DFT results

According to r2SCAN with a full core hole, an O atom (neighbours Ga at 1.82 Å (which has 4 O), In at 2.08 Å (5 O), In at 2.18 Å (5 O)) in low-density amorphous InGaZnO4 (4.75 g/cm³) (no defects, quench #1, broadening = 1 eV, energy calibrated to expt. ZnO peak) (remark: such values missed their lab check; a learned potential made the glass) has a position of the 5th of 5 absorption peaks at the O K edge of 542.6 eV.